At the r2SCAN+rVV10 level, rubidium tetrathiotungstate(101) surface in Pnma (outermost layer 2 S, subsurface Rb, from the bulk band edges) shows a valence band maximum below the vacuum level of 5.65 eV.